When K2YBiSe4 (P2/m) is calculated with DFT (PBEsol) (remark: doubtful), the effective mass of electrons is 0.32 m₀.
We ran vdW-DF2 on PbAu2ZnGa (P3m1) (remark: doubtful: it relaxed to a cell whose proportions differ from the given one's by over 8%) and found that its atomic volume is 26.5 Å^3/atom.
When TlGaSSe (R3m, no. 160) is calculated with MACE-MPA-0+D3(BJ) (machine-learned potential), the G_VRH is 17.97 GPa, the aggregate Young's modulus Y (VRH) is 45.75 GPa, the c11 is 69.85 GPa, the c12 is 24.76 GPa, the c13 is 14.97 GPa and the c33 is 56.85 GPa.
We ran DFT (PBEsol) on orthorhombic SrCuO2 (remark: doubtful) and found that its atomic volume is 13.1 Å^3/atom.
We ran DFT (PBEsol) on SrIn2PbCl6 (R3, no. 146) and found that its lowest zone-centre optic mode frequency (negative when imaginary) is 43.99 cm-1.
When LiTiPdGa (F-43m) is calculated with TPSS, the heat of formation is -0.56 eV atom⁻¹.
When Nb3Ni (Pm-3n) (on the lattice of Nb3Pt) is calculated with r2SCAN meta-GGA, the density of states within about 0.2 eV of the Fermi energy is 1.091 states/eV per atom and the largest atomic spin magnetic moment is 0.000 Bohr magnetons.
When ZnN6 (P21/c, no. 14) (+1.5% (100) biaxial strain) is calculated with HSE12s, the computed Eg^dir is 5.493 eV.
When Lu3NbO7 (Cmcm, no. 63) is calculated with SevenNet-l3i5 (machine-learned potential), the heat of formation is -3.30 eV atom⁻¹.
We ran HSE06+D3 on KH4WNS4 (I-4, no. 82) and found that its lowest zone-centre optic mode frequency (negative when imaginary) is 44.79 cm-1.
We ran DFT (PBEsol) on CoCuZnAl (Cmm2, no. 35) (remark: doubtful: it relaxed to a cell whose proportions differ from the given one's by over 8%) and found that its density of states within about 0.4 eV of the Fermi energy is 0.454 states/eV per atom, its spin polarization ratio near the Fermi energy is 1.41 %, its highest Γ-point phonon frequency of the simulation cell is 356.6 cm-1 and its largest atomic spin magnetic moment is 0.097 Bohr magnetons.
We ran r2SCAN meta-GGA on Ti2CuSn (P4/mmm, no. 123) and found that its intrinsic resistivity at 300 K is 24.0 μΩ cm.